Computed values

We ran r2SCAN on AlZr₂Si₂(100) (space group Immm) (5.8-Å-thick slab) and found that its surface energy per unit area is 1.92 J/m².
We ran PET-OMat-S (machine-learned potential) on Mo₄TaTi(010) (space group Cmmm) (19.1-Å-thick slab) and found that its surface energy per unit area is 3.57 J/m².
We ran PBEsol on the (10-11) surface of ZrBr2 (space group R-3) (14.5 Å film) and found that its surface energy per unit area is -0.05 J/m².
We ran optB86b-vdW+U+SOC on the (010) surface of Na2UO3 (space group C2/m) (5.1 Å film) (remark: doubtful: it includes the strain energy of another functional's geometry) and found that its surface energy per unit area is 1.48 J/m².
We ran MACE-MPA-0 (machine-learned potential) on Cu₂NiSi(100) (space group I4̄m2) (5.4-Å-thick slab) and found that its surface energy per unit area is 1.58 J/m².
When InSc₂N₃(001) (space group Pmmn) (9.6-Å-thick slab) is calculated with BEEF-vdW (remark: doubtful: it includes the strain energy of another functional's geometry), the surface energy per unit area is 1.61 J/m².
When the (110) surface of Mg3La4Sc (space group P4/mmm) (13.7 Å film) is calculated with r2SCAN, the surface energy per unit area is 0.86 J/m².
We ran PBEsol on the (001) surface of Ge3Te4 (space group C2/m) (12.4 Å film) and found that its surface energy per unit area is 0.16 J/m².
When HfInAgS₃(110) (space group Cmcm) (7.0-Å-thick slab) is calculated with MACE-MPA-0 (machine-learned potential), the surface energy per unit area is 0.42 J/m².
When Ca₆S₅(010) (space group C2/m) (17.9-Å-thick slab) is calculated with WC (remark: doubtful: it includes the strain energy of another functional's geometry), the surface energy per unit area is 0.94 J/m².
We ran r2SCAN on GaZn₈Au₆(101̄1) (space group R3̄) (11.9-Å-thick slab) (remark: doubtful: the cells may differ in a second way, such as a distortion that only some of them made, so their differences needn't come from the stated change) and found that its surface energy per unit area is 0.93 J/m².
We ran LDA on hexagonal Pt₃U(0001) (7.4-Å-thick slab) and found that its surface energy per unit area is 1.62 J/m².